DFT results

PBEsol gives L12 MnPt3 in Pm-3m a formation energy per atom of -0.32 eV/atom.
r²SCAN+rVV10 predicts that LaIr2Ga2 in P4/nmm, no. 129 has a formation energy per atom of -0.80 eV/atom.